Calculated properties

GGA-PBE gives the (001) surface of SrCuO2 (space group Cmcm) (4.0 Å film) a mean distance to the nearest neighbour of 2.000 Å, a distance between the film's outermost nuclei of 2.380 Å and a shortest distance between two atoms of 1.836 Å. r²SCAN predicts that a (111)-oriented Ba2Si surface (space group Fm-3m) (13.9 Å thin film) has a mean distance to the nearest neighbour of 3.477 Å, a distance between the film's outermost nuclei of 11.74 Å and a shortest distance between two atoms of 3.463 Å. PBE+D3(BJ) gives a two-dimensional structure of S2V (space group P-3m1) (2 ML) a mean distance to the nearest neighbour of 2.332 Å, a height between the outermost atoms of 8.591 Å and a mean spacing of the layers of 5.631 Å. GGA-PBE predicts that a (010) film of CrAs (about 7 Å thick, with P for the outermost As) has a mean distance to the nearest neighbour of 2.384 Å, a height between the outermost atoms of 5.351 Å and a distance from a replaced site to the nearest atom of the rest of the film of 2.357 Å. GGA-PBE predicts that a (10-10)-oriented slab of PbSc2 (about 9 Å thick, with yttrium in place of the outermost scandium) has a mean distance to the nearest neighbour of 3.028 Å, a height between the outermost atoms of 7.836 Å and a distance from a replaced site to the nearest atom of the rest of the film of 3.130 Å. GGA-PBEsol predicts that the (110) surface plane of galena (PbS) (space group Fm-3m) (8.3 Å thin film) has a mean distance to the nearest neighbour of 2.722 Å, a distance between the film's outermost nuclei of 6.309 Å and a shortest distance between two atoms of 2.718 Å. r2SCAN+D3(BJ) predicts that a sheet of ZrPtS2Se2 (space group Pm) (2 layers) has a mean distance to the nearest neighbour of 2.468 Å, a height between the outermost atoms of 9.177 Å and a mean spacing of the layers of 5.974 Å. PBE+D3(BJ) predicts that a sheet of BiSbSe3 (space group R3m) (3 layers) has a mean distance to the nearest neighbour of 2.863 Å, a height between the outermost atoms of 25.86 Å and a mean spacing of the layers of 9.458 Å. GGA-PBE gives a (110)-oriented slab of V (about 11 Å thick, with tungsten in place of the outermost vanadium) a mean distance to the nearest neighbour of 2.590 Å, a height between the outermost atoms of 8.618 Å and a distance from a replaced site to the nearest atom of the rest of the film of 2.665 Å. PBE+D3(BJ) predicts that a sheet of NbWS4 (space group Cm) (1 layer) has a mean distance to the nearest neighbour of 2.422 Å, a height between the outermost atoms of 3.149 Å, a lattice constant a of 3.243 Å and a lattice constant b of 5.629 Å. GGA-PBE gives a (11-20)-oriented CdGeN2 surface (space group R3m) (6.7 Å thin film) a mean distance to the nearest neighbour of 1.914 Å, a distance between the film's outermost nuclei of 5.853 Å and a shortest distance between two atoms of 1.766 Å. r²SCAN predicts that a (11-20)-oriented O2Ti surface (space group P6222) (9.5 Å thin film) has a mean distance to the nearest neighbour of 1.817 Å, a distance between the film's outermost nuclei of 6.789 Å and a shortest distance between two atoms of 1.797 Å. GGA-PBE gives the (001) surface of AgCuF4 (space group P21/c) (8.6 Å film) a mean distance to the nearest neighbour of 1.910 Å, a distance between the film's outermost nuclei of 7.455 Å and a shortest distance between two atoms of 1.843 Å. GGA-PBE gives the (11-20) surface of CuPt-ordered Ga2AsSb (space group R3m) (6.3 Å film) a mean distance to the nearest neighbour of 2.539 Å, a distance between the film's outermost nuclei of 4.937 Å and a shortest distance between two atoms of 2.471 Å. GGA-PBEsol predicts that a (001)-oriented trirutile-type F6Li2Ti surface (8.9 Å thin film) has a mean distance to the nearest neighbour of 1.879 Å, a distance between the film's outermost nuclei of 7.153 Å and a shortest distance between two atoms of 1.852 Å. GGA-PBE predicts that the (010) surface of InGa2N3 (space group Imm2) (10.0 Å film) has a mean distance to the nearest neighbour of 1.963 Å, a distance between the film's outermost nuclei of 8.621 Å and a shortest distance between two atoms of 1.884 Å.